Computed values

With r²SCAN+rVV10, we obtain for C16H4N2S2F6 [P-1] an avg. Bader charge (C) of 0.34 e, an avg. Bader charge (H) of 0.14 e, an avg. Bader charge (N) of -1.25 e, an avg. Bader charge (S) of 0.33 e and an avg. Bader charge (F) of -0.68 e.